NbTe<sub>2</sub>Br<sub>2</sub> [P-1], +1.5% biaxial strain in the (001) plane by PET-OMat-S+D3(BJ) (machine-learned potential) -> energy relative to the unstrained structure 3.491 meV atom⁻¹, average in-plane stress (σ<sub>xx</sub> + σ<sub>yy</sub>)/2 (tensile > 0) 1.282 GPa
CdCN2 [R-3m], +1% biaxial strain in the (0001) plane by PET-MAD-S 1.6 (machine-learned potential) -> energy relative to the unstrained structure 1.028 meV atom⁻¹, average in-plane stress (σ<sub>xx</sub> + σ<sub>yy</sub>)/2 (tensile > 0) 1.234 GPa
WSSe [P-3m1], -2.4% biaxial strain in the (0001) plane, other dimensions held by LDA -> energy relative to the unstrained structure 20.02 meV atom⁻¹, average in-plane stress (σ<sub>xx</sub> + σ<sub>yy</sub>)/2 (tensile > 0) -7.504 GPa
KCoO<sub>2</sub> [P4/nmm], -2% biaxial strain in the (001) plane by PET-OMat-S (machine-learned potential) (remark: not the ground state) -> energy relative to the unstrained structure 6.453 meV atom⁻¹, average in-plane stress (σ<sub>xx</sub> + σ<sub>yy</sub>)/2 (tensile > 0) -3.501 GPa
coesite (SiO2) [C2/c], +2.4% biaxial strain in the (100) plane, other dimensions held by BKS (force field) -> energy relative to the unstrained structure 12.52 meV atom⁻¹, average in-plane stress (σ<sub>xx</sub> + σ<sub>yy</sub>)/2 (tensile > 0) 7.276 GPa
HfSe<sub>2</sub> [R-3m], -3% biaxial strain in the (0001) plane by r2SCAN+D3(BJ) -> energy relative to the unstrained structure 22.87 meV atom⁻¹, average in-plane stress (σ<sub>xx</sub> + σ<sub>yy</sub>)/2 (tensile > 0) -4.921 GPa
PtNi<sub>3</sub> [R-3m], +1.5% shear strain between [1-100] and [0001] by PET-OMat-S (machine-learned potential) -> energy relative to the unstrained structure 0.705 meV atom⁻¹, τ<sub>shear</sub> 1.256 GPa
Cs<sub>2</sub>La<sub>2</sub>SSe<sub>3</sub> [P3m1], +1.5% biaxial strain in the (0001) plane, other dimensions held by WC -> energy relative to the unstrained structure 4.090 meV atom⁻¹, average in-plane stress (σ<sub>xx</sub> + σ<sub>yy</sub>)/2 (tensile > 0) 1.251 GPa
Bi4 Cl4 O1 S1 Se2 [#8], uniaxial strain ε = +3% along [001] by PET-OMat-S+D3(BJ) (machine-learned potential) (remark: doubtful: it relaxed to a cell whose proportions differ from the given one's by over 8%) -> energy relative to the unstrained structure 1.257 meV atom⁻¹, σ (uniaxial, tension positive) 0.429 GPa
AlNbO<sub>4</sub> [I4<sub>1</sub>md], +1.5% shear strain between [001] and [100] by MACE-MPA-0 (machine-learned potential) -> energy relative to the unstrained structure 0.783 meV atom⁻¹, τ<sub>shear</sub> 1.561 GPa
CaSn<sub>2</sub>Se<sub>3</sub> [Immm], +1.5% shear strain between [001] and [010] by PET-OMat-S+D3(BJ) (machine-learned potential) -> energy relative to the unstrained structure 0.251 meV atom⁻¹, τ<sub>shear</sub> 0.209 GPa
ordered Ga<sub>0.5</sub>Al<sub>0.5</sub>As [P3m1], +1% biaxial strain in the (0001) plane by r2SCAN -> energy relative to the unstrained structure 2.370 meV atom⁻¹, average in-plane stress (σ<sub>xx</sub> + σ<sub>yy</sub>)/2 (tensile > 0) 1.693 GPa
Ti<sub>2</sub>Ge<sub>5</sub>C<sub>7</sub> [R3m], +2.4% biaxial strain in the (0001) plane, other dimensions held by r2SCAN -> energy relative to the unstrained structure 19.17 meV atom⁻¹, average in-plane stress (σ<sub>xx</sub> + σ<sub>yy</sub>)/2 (tensile > 0) 9.828 GPa
BeZnTe<sub>2</sub> [R3m], +1.5% biaxial strain in the (0001) plane by r2SCAN -> energy relative to the unstrained structure 4.040 meV atom⁻¹, average in-plane stress (σ<sub>xx</sub> + σ<sub>yy</sub>)/2 (tensile > 0) 1.698 GPa
CdHg<sub>5</sub>Te<sub>6</sub> [P3m1], +1.6% uniaxial strain along [0001], other dimensions held by PBEsol -> energy relative to the unstrained structure 1.866 meV atom⁻¹, σ (uniaxial, tension positive) 1.082 GPa
MgCd<sub>2</sub>ZnO<sub>4</sub> [R3m], +3.6% shear strain between [0001] and [11-20] by PBEsol -> energy relative to the unstrained structure 0.843 meV atom⁻¹, τ<sub>shear</sub> 0.544 GPa
Sn<sub>2</sub>AsS [R-3m], -3.6% uniaxial strain along [11-20], other dimensions held by r2SCAN (remark: doubtful) -> energy relative to the unstrained structure 9.023 meV atom⁻¹
Ba<sub>2</sub>LaZrO<sub>6</sub> [C2/m], -0.8% uniaxial strain along [010] by MACE-MPA-0 (machine-learned potential) -> energy relative to the unstrained structure 0.352 meV atom⁻¹, σ (uniaxial, tension positive) -0.812 GPa
MgZn<sub>4</sub>Se<sub>2</sub>Te<sub>3</sub> [R3m], +2% uniaxial strain along [1-100], other dimensions held by r2SCAN -> energy relative to the unstrained structure 2.824 meV atom⁻¹, σ (uniaxial, tension positive) 1.639 GPa
SnGe<sub>4</sub>C [I-4m2], -0.75% biaxial strain in the (001) plane by PBEsol -> energy relative to the unstrained structure 0.887 meV atom⁻¹, average in-plane stress (σ<sub>xx</sub> + σ<sub>yy</sub>)/2 (tensile > 0) -0.863 GPa
Cd<sub>8</sub>S<sub>6</sub>SeTe [R3m], -1% uniaxial strain along [0001] by Stillinger-Weber (force field) -> energy relative to the unstrained structure 0.809 meV atom⁻¹, σ (uniaxial, tension positive) -0.988 GPa
TaPtGa [F-43m], -2% uniaxial strain along [110] by r2SCAN -> energy relative to the unstrained structure 4.919 meV atom⁻¹, σ (uniaxial, tension positive) -4.211 GPa
InGaSSe [P3m1], +0.75% biaxial strain in the (0001) plane by r2SCAN+D3(BJ) -> energy relative to the unstrained structure 0.855 meV atom⁻¹, average in-plane stress (σ<sub>xx</sub> + σ<sub>yy</sub>)/2 (tensile > 0) 0.763 GPa
InAl<sub>2</sub>N<sub>3</sub> [P3m1], +1.5% biaxial strain in the (10-10) plane by PBEsol -> energy relative to the unstrained structure 5.643 meV atom⁻¹, average in-plane stress (σ<sub>xx</sub> + σ<sub>yy</sub>)/2 (tensile > 0) 4.938 GPa